Simulation summary

hafnium nitride (space group Fm-3m, no. 225), vacancy-mediated Al diffusion, N-site substitutional–vacancy pair, vacancy also on the N site by optB86b-vdW on r2SCAN geometries (remark: the same calculation in r2SCAN missed its lab check) -> activation energy of diffusion at a fixed vacancy concentration 2.52 eV
Si0.5Ge0.5(100)-(2×1), with one H on each dimer atom, etch step (*Ge)2(*GeH)SiF + HF(g) → (*Ge)(*GeH)SiF2 + *GeH (HF breaking the Si-Ge back bond), at the Si that starts bonded to F at 1.61, Ge at 2.38, Ge at 2.39 and Ge at 2.45 Å, whose 2.39 Å bond breaks, 1.22 nm² cell by rev-vdW-DF2//r2SCAN+rVV10 (remark: not checked against measurements; one random arrangement of the alloy) -> binding energy of the reactant to the surface (negative if bound) -0.34 eV, energy change on forming the product from the separated reactants -0.71 eV
amorphous InGaZnO4, Ga atom (bonded to 4 O; 2.46 Å from the defect) at interstitial H (charge -1; as a hydroxyl; nearest metals Ga at 2.5 Å, Ga at 2.7 Å, In at 2.8 Å, Ga at 3.2 Å and Zn at 3.2 Å) by r2SCAN (remark: such values missed their lab check; a learned potential made the glass; it may ionize in a larger cell; metals trap two of the electrons, and in HSE06 such forms are almost never as stable as charge +1; includes a lasting rearrangement of the glass) -> C_Q(⁷¹Ga) 14.3 MHz, asymmetry η$_Q$ of the quadrupole coupling tensor 0.55
bare Si(100), with buckled dimers (p(2×2)), C atom (bonded to 3 H and F) of intact adsorbed CH3F, coverage 0.85 per nm² by r2SCAN on r2SCAN+rVV10 geometries -> ground-state QTAIM charge of C 0.31 e